compound	case	method	remark	result
gas-phase reaction Ga(OEt) → Ga + OEt	-	ωB97M(2)//PBE0-D3(BJ)	not checked against measurements	bond dissociation enthalpy (BDE) at 298 K 401.4 kJ mol⁻¹
the gas-phase reaction Si(OMe)3(dmae) → Si(OMe)3 + dmae	dmae: 2-dimethylaminoethoxo	CCSD(T)//PBE0-D3(BJ)	not checked against measurements	bond dissociation enthalpy (BDE) at 298 K 529.7 kJ mol⁻¹
gas-phase reaction GeH2(NH3) → GeH2 + NH3	-	ωB97M-V//PBE0-D3(BJ)	not checked against measurements	bond dissociation enthalpy (BDE) at 298 K 89.8 kJ mol⁻¹; ΔG (298 K, 1 bar) 51 kJ mol⁻¹; ΔG (500 K, 1 bar) 25 kJ mol⁻¹; ΔG (700 K, 1 bar) 0.0 kJ mol⁻¹
gas-phase reaction LaCp2(CF3) → LaCp2 + CF3	-	CCSD(T)//PBE0-D3(BJ)	not checked against measurements; a large T1 diagnostic	bond dissociation enthalpy (BDE) at 298 K 347.5 kJ mol⁻¹
gas-phase reaction Si(OMe)3(OtBu) → Si(OMe)2(OtBu) + OMe	-	ωB97M(2)//PBE0-D3(BJ)	not checked against measurements	bond dissociation enthalpy (BDE) at 298 K 521.0 kJ mol⁻¹
gas-phase reaction FeBr2 → FeBr + Br	-	PBE0-D3(BJ)	a ground state's spin is unsure	bond dissociation enthalpy (BDE) at 298 K 407.5 kJ mol⁻¹; ΔS of reaction at T = 298 K and p = 1 bar 124 J/(mol K)
gas-phase reaction Cr(guan)3 → Cr(guan)2 + guan	guan: N,N'-diisopropyl-2-dimethylamidoguanidinato	ωB97M(2)//PBE0-D3(BJ)	not checked against measurements	bond dissociation enthalpy (BDE) at 298 K 272.5 kJ mol⁻¹
gas-phase reaction SeMe(SiMe3) → SeMe + SiMe3	-	r2SCAN-D4//PBE0-D3(BJ)	-	bond dissociation enthalpy (BDE) at 298 K 314.7 kJ mol⁻¹